First-principles data

With G0W0@HSE06, we obtain for LiTiPtGa [F-43m] (start: HSE06) a least direct gap by G0W0 from HSE06 of 1.90 eV and an excess of the least direct gap over the band gap by G0W0 from HSE06 of 0.43 eV.
With r2SCAN+rVV10, we obtain for CsTiCl3 [No. 194] a volume of 27 Å³/atom.
Calculations on TiVAs [No. 139] with DFT (r2SCAN) yield a volume of 15 Å³/atom.
With r2SCAN+rVV10, we obtain for Na2AgBi [Cmcm] a shear modulus of 15.3 GPa and a Young's modulus of 38.3 GPa.
With r2SCAN+rVV10, we obtain for Zn3In2S6 [No. 156] a formation energy of -0.8 eV/atom.
Calculations on NaMg2B2 [P63/mmc] with DFT (r2SCAN) yield a net magnetic moment of 0.0 μB/atom.
With DFT (r2SCAN), we obtain for Ti3TlN [No. 221] a density of 8.07 g/cm³, an energy above competing phases of 38 meV/atom, a cohesive energy of 5.05 eV/atom and a states at Fermi level of 0.43 per eV per atom.
With DFT (r2SCAN), we obtain for tolbachite (CuCl2) a density of 3.25 g/cm³ and a cohesive energy of 2.92 eV/atom. When it is measured, the density is 3.386 g/cm³ (anhydrous) and the cohesive energy is 192.4 kcal/mol (298 K).
Calculations on Na2BiF6 [No. 136] with DFT (r2SCAN) yield a largest atomic moment of 0.14 μB.
With DFT (r2SCAN), we obtain for LaAlSiO5 [No. 144] an electronic permittivity by r2SCAN of 3.20.
With hybrid DFT (HSE06), we obtain for Cs2PbTa2O7 [No. 42] a theoretical least direct gap of 4.68 eV.
With r2SCAN+rVV10, we obtain for CsNiS2 [Immm] a volume of 27 Å³/atom.
Calculations on RbMn2Te2 [Fmmm] with DFT (r2SCAN) yield a formation energy of -0.7 eV/atom.
Calculations on CoCrMoO6 [No. 113] with DFT (r2SCAN) yield a net magnetic moment of 0.3 μB/atom.
Calculations on Rb2AgBr3 [No. 62] with HSEsol yield a net magnetic moment of 0.0 μB/atom.
With DFT (r2SCAN), we obtain for RbMnCoH5 [No. 74] a formation energy of 0.0 eV/atom.
Calculations on BaSrOI2 [No. 46] with r2SCAN+rVV10 yield a volume of 33 Å³/atom.
With hybrid DFT (HSE06), we obtain for zinc-blende BePo [No. 216] a volume of 25 Å³/atom.
Calculations on Li3CoNbO5 [No. 1] with r2SCAN+U yield a formation energy of -2.4 eV/atom.
Calculations on MnVO(PO4) [No. 15] with r2SCAN+U yield a volume of 11 Å³/atom.
With DFT (r2SCAN), we obtain for Ca2PdPt2Be [P43212] a formation energy of -0.8 eV/atom.
Calculations on C3O3N3Cl3 [No. 155] with r2SCAN+D4 yield a net magnetic moment of 0.0 μB/atom.
With DFT (r2SCAN), we obtain for ZrI2Br [No. 12] a theoretical least direct gap of 0.68 eV.
Calculations on CsNaTl2Be2F8 [No. 156] with hybrid DFT (HSE06) yield a theoretical band gap of 6.0 eV.